compound & system & method & remark & result \\
\hline
amorphous oxide of In and Zn in the atomic ratio 2:1 & O atom (bonded to 3 In and 1 Zn; 3.05 Å from the defect) at an O vacancy holding one H (charge -1; as H on metal; the missing O was bonded to 4 In; nearest metals In at 2.0 Å, In at 2.2 Å, In at 2.3 Å, In at 2.6 Å and Zn at 3.5 Å) & r²SCAN & such values missed their lab check; a learned potential made the glass; it may ionize in a larger cell; metals trap two of the electrons, and in HSE06 such forms are almost never as stable as charge +1; the sign means little, as η is near 1 & electric quadrupole coupling constant C_Q of the O-17 nucleus 1.70 MHz; EFG asymmetry parameter η 0.93 \\
amorphous oxide of In and Zn in the atomic ratio 1:1 & O atom (bonded to 3 In and 1 Zn at 1.90 to 2.28 Å), defect-free, quenched sample 5 & r²SCAN & such values missed their lab check; a learned potential made the glass & electric quadrupole coupling constant C_Q of the O-17 nucleus -2.12 MHz; EFG asymmetry parameter η 0.72 \\
amorphous oxide of In and Ga in the atomic ratio 1:1 & O atom (bonded to 3 Ga at 1.84 to 2.01 Å), defect-free, quenched sample 5 & r²SCAN & such values missed their lab check; a learned potential made the glass & electric quadrupole coupling constant C_Q of the O-17 nucleus 5.14 MHz; EFG asymmetry parameter η 0.65 \\
In-Ga-Zn oxide (amorphous, 3:1:2 metal atomic ratio) & O atom (bonded to 1 In and 2 Ga; 3.18 Å from the defect) at an O vacancy holding one H (charge +1; as H on metal; the missing O was bonded to 1 In and 2 Zn; nearest metals Zn at 1.9 Å, Zn at 2.0 Å, In at 2.1 Å, In at 3.3 Å and Ga at 3.4 Å) & r²SCAN & such values missed their lab check; a learned potential made the glass & electric quadrupole coupling constant C_Q of the O-17 nucleus 5.17 MHz; EFG asymmetry parameter η 0.27 \\
In-Ga-Zn oxide (amorphous, 2:1:1 metal atomic ratio) & O atom (bonded to 3 In and 1 Ga; 3.95 Å from the defect) at interstitial H (charge -1; as H on metal; nearest metals In at 1.8 Å, In at 1.9 Å, Zn at 2.7 Å, Zn at 3.0 Å and In at 3.2 Å) & HSE06 on r2SCAN geometries & such values missed their lab check; a learned potential made the glass; usually not the lowest form at this charge; the sign means little, as η is near 1 & electric quadrupole coupling constant C_Q of the O-17 nucleus -2.03 MHz \\
In-Ga-Zn oxide (amorphous, 1:1:2 metal atomic ratio) & O atom (bonded to 1 In, 1 Ga and 1 Zn; 3.13 Å from the defect) at an O vacancy (charge 0; the missing O was bonded to 1 In and 2 Zn; nearest metals Zn at 1.6 Å, Zn at 1.6 Å, In at 2.1 Å, Zn at 2.8 Å and In at 3.0 Å) & HSE06 on r2SCAN geometries & such values missed their lab check; a learned potential made the glass & electric quadrupole coupling constant C_Q of the O-17 nucleus -5.37 MHz \\
amorphous Ga-Zn oxide (Ga:Zn = 1:2) & O atom (bonded to 2 Ga and 2 Zn; 2.75 Å from the defect) at an O vacancy (charge 0; the missing O was bonded to 1 Ga and 2 Zn; nearest metals Ga at 1.5 Å, Zn at 1.5 Å, Zn at 1.9 Å, Ga at 3.0 Å and Zn at 3.3 Å) & r²SCAN & such values missed their lab check; a learned potential made the glass & electric quadrupole coupling constant C_Q of the O-17 nucleus 2.79 MHz; EFG asymmetry parameter η 0.49 \\
amorphous In2O3 & O atom (bonded to 3 In at 2.08 to 2.15 Å), defect-free, quenched sample 6 & HSE06 on r2SCAN geometries & such values missed their lab check; a learned potential made the glass & electric quadrupole coupling constant C_Q of the O-17 nucleus 4.15 MHz \\
In-Ga-Zn oxide (amorphous, 2:1:3 metal atomic ratio) & O atom (bonded to 1 Ga and 3 Zn; 2.81 Å from the defect) at interstitial H (charge +1; as a hydroxyl; nearest metals Ga at 2.4 Å, Zn at 2.6 Å, Zn at 2.7 Å, In at 2.7 Å and Ga at 3.0 Å) & HSE06 on r2SCAN geometries & such values missed their lab check; a learned potential made the glass & electric quadrupole coupling constant C_Q of the O-17 nucleus -3.63 MHz \\
amorphous oxide of In and Ga in the atomic ratio 2:1 & O atom (bonded to 2 In and 1 Ga; 2.72 Å from the defect) at an O vacancy holding one H (charge +1; as H on metal; the missing O was bonded to 2 In and 2 Ga; nearest metals In at 1.9 Å, Ga at 2.0 Å, In at 2.1 Å, Ga at 2.9 Å and Ga at 3.6 Å) & LAK on r2SCAN geometries & such values missed their lab check; a learned potential made the glass; includes a lasting rearrangement of the glass & electric quadrupole coupling constant C_Q of the O-17 nucleus 4.53 MHz \\
In-Ga-Zn oxide (amorphous, 2:3:1 metal atomic ratio) & O atom (bonded to 1 In and 2 Ga; 3.53 Å from the defect) at interstitial H (charge +1; as a hydroxyl; nearest metals Ga at 2.4 Å, Ga at 2.7 Å, Ga at 2.7 Å, Ga at 3.4 Å and In at 3.5 Å) & LAK on r2SCAN geometries & such values missed their lab check; a learned potential made the glass & electric quadrupole coupling constant C_Q of the O-17 nucleus 4.68 MHz \\
In-Ga-Zn oxide (amorphous, 5:1:6 metal atomic ratio) & O atom (bonded to 1 In, 1 Ga and 2 Zn; 3.39 Å from the defect) at interstitial H (charge +1; as a hydroxyl; nearest metals In at 2.4 Å, Zn at 2.5 Å, In at 2.6 Å, In at 2.7 Å and In at 3.0 Å) & HSE06 on r2SCAN geometries & such values missed their lab check; a learned potential made the glass; the sign means little, as η is near 1 & electric quadrupole coupling constant C_Q of the O-17 nucleus 3.58 MHz \\
In-Ga-Zn oxide (amorphous, 3:1:1 metal atomic ratio) & O atom (bonded to 3 In and 1 Zn; 3.14 Å from the defect) at an O vacancy (charge 0; the missing O was bonded to 3 In; nearest metals In at 1.7 Å, In at 1.9 Å, In at 2.0 Å, In at 3.6 Å and Zn at 3.7 Å) & LAK on r2SCAN geometries & such values missed their lab check; a learned potential made the glass & electric quadrupole coupling constant C_Q of the O-17 nucleus 1.58 MHz \\
glassy Ga2O3 & O atom (bonded to 3 Ga; 3.50 Å from the defect) at an O vacancy with one H 3.0 Å away (charge -1; as H on metal; the missing O was bonded to 3 Ga; the metals nearest to the vacant site are Ga at 1.0 Å, Ga at 1.8 Å, Ga at 2.5 Å, Ga at 3.0 Å and Ga at 3.2 Å) & LAK on r2SCAN geometries & such values missed their lab check; a learned potential made the glass; metals trap two of the electrons; includes a lasting rearrangement of the glass & electric quadrupole coupling constant C_Q of the O-17 nucleus 6.04 MHz \\
amorphous In-Ga-Zn oxide (In:Ga:Zn = 1:4:1) & O atom (bonded to 2 Ga and 1 Zn; 2.99 Å from the defect) at an O vacancy holding one H (charge -1; as H on metal; the missing O was bonded to 1 In, 2 Ga and 1 Zn; nearest metals Ga at 1.7 Å, Zn at 2.1 Å, In at 2.3 Å, Ga at 2.6 Å and Ga at 3.4 Å) & HSE06 on r2SCAN geometries & such values missed their lab check; a learned potential made the glass; metals trap two of the electrons, and in HSE06 such forms are almost never as stable as charge +1; includes a lasting rearrangement of the glass; the sign means little, as η is near 1 & electric quadrupole coupling constant C_Q of the O-17 nucleus -3.34 MHz \\
In-Ga-Zn oxide (amorphous, 10:1:1 metal atomic ratio) & O atom (bonded to 3 In and 1 Ga at 1.95 to 2.20 Å), defect-free, quenched sample 6 & r²SCAN & such values missed their lab check; a learned potential made the glass & electric quadrupole coupling constant C_Q of the O-17 nucleus 3.47 MHz; EFG asymmetry parameter η 0.53 \\
In-Ga-Zn oxide (amorphous, 3:2:1 metal atomic ratio) & O atom (bonded to 2 In and 1 Ga; 2.80 Å from the defect) at an O vacancy holding one H (charge +1; as H on metal; the missing O was bonded to 2 In, 1 Ga and 1 Zn; nearest metals Ga at 1.9 Å, Zn at 2.1 Å, In at 2.3 Å, In at 2.7 Å and In at 3.2 Å) & LAK on r2SCAN geometries & such values missed their lab check; a learned potential made the glass & electric quadrupole coupling constant C_Q of the O-17 nucleus 3.15 MHz \\
amorphous oxide of Ga and Zn in the atomic ratio 2:1 & O atom (bonded to 1 Ga and 2 Zn at 1.78 to 1.95 Å), defect-free, quenched sample 7 & HSE06 on r2SCAN geometries & such values missed their lab check; a learned potential made the glass & electric quadrupole coupling constant C_Q of the O-17 nucleus 3.95 MHz \\
amorphous oxide of Ga and Zn in the atomic ratio 1:1 & O atom (bonded to 1 Ga and 3 Zn; 2.28 Å from the defect) at interstitial H (charge -1; as H on metal; nearest metals Ga at 1.5 Å, Zn at 2.1 Å, Ga at 2.7 Å, Zn at 2.9 Å and Ga at 3.1 Å) & HSE06 on r2SCAN geometries & such values missed their lab check; a learned potential made the glass; usually not the lowest form at this charge; includes a lasting rearrangement of the glass; the sign means little, as η is near 1 & electric quadrupole coupling constant C_Q of the O-17 nucleus 2.31 MHz \\
amorphous oxide of In and Zn in the atomic ratio 1:5 & O atom (neighbours Zn at 1.96 Å (which has 5 O), Zn at 1.99 Å (4 O), Zn at 2.01 Å (4 O), In at 2.08 Å (4 O); 2.57 Å from the defect) at an O vacancy holding one H (charge -1; as H on metal; the missing O was bonded to 2 In and 1 Zn; nearest metals In at 1.7 Å, Zn at 1.8 Å, In at 2.6 Å, Zn at 2.8 Å and In at 3.0 Å) & HSE06 on r2SCAN geometries & such values missed their lab check; a learned potential made the glass; it may ionize in a larger cell; metals trap two of the electrons, and in HSE06 such forms are almost never as stable as charge +1 & electric quadrupole coupling constant C_Q of the O-17 nucleus 1.26 MHz; EFG asymmetry parameter η 0.32 \\
reduced-density amorphous InGaZnO4 (ρ = 4.75 g cm⁻³) & O atom (neighbours Ga at 1.88 Å (which has 4 O), In at 2.10 Å (5 O), In at 2.14 Å (5 O); 3.61 Å from the defect) at an O vacancy holding one H (charge -1; as H on metal; the missing O was bonded to 2 In, 1 Ga and 1 Zn; nearest metals In at 1.7 Å, Ga at 2.0 Å, In at 2.4 Å, Zn at 2.7 Å and Zn at 3.4 Å) & LAK on r2SCAN geometries & such values missed their lab check; a learned potential made the glass; it may ionize in a larger cell; metals trap two of the electrons, and in HSE06 such forms are almost never as stable as charge +1 & electric quadrupole coupling constant C_Q of the O-17 nucleus 4.88 MHz; EFG asymmetry parameter η 0.65 \\
amorphous oxide of Ga and Zn in the atomic ratio 5:1 & O atom (bonded to 3 Ga; 3.24 Å from the defect) at interstitial H (charge -1; as a hydroxyl; nearest metals Ga at 2.3 Å, Ga at 2.5 Å, Ga at 2.6 Å, Zn at 2.7 Å and Ga at 2.9 Å) & LAK on r2SCAN geometries & such values missed their lab check; a learned potential made the glass; metals trap two of the electrons & electric quadrupole coupling constant C_Q of the O-17 nucleus 4.16 MHz \\
amorphous oxide of In and Zn in the atomic ratio 1:2 & O atom (bonded to 1 In and 2 Zn; 3.75 Å from the defect) at interstitial H (charge +1; as a hydroxyl; nearest metals In at 2.5 Å, In at 2.5 Å, In at 2.6 Å, In at 2.7 Å and In at 3.5 Å) & HSE06 on r2SCAN geometries & such values missed their lab check; a learned potential made the glass; includes a lasting rearrangement of the glass & electric quadrupole coupling constant C_Q of the O-17 nucleus 4.16 MHz \\
In-Ga-Zn oxide (amorphous, 4:2:3 metal atomic ratio) & O atom (bonded to 3 In and 1 Zn; 2.56 Å from the defect) at an O vacancy with one H 3.5 Å away (charge -1; as H on metal; the missing O was bonded to 3 In and 1 Zn; the metals nearest to the vacant site are In at 1.9 Å, In at 2.2 Å, In at 2.2 Å, In at 2.4 Å and Zn at 2.9 Å) & r²SCAN & such values missed their lab check; a learned potential made the glass; it may ionize in a larger cell; metals trap two of the electrons, and in HSE06 such forms are almost never as stable as charge +1; the sign means little, as η is near 1 & electric quadrupole coupling constant C_Q of the O-17 nucleus -3.10 MHz; EFG asymmetry parameter η 0.91 \\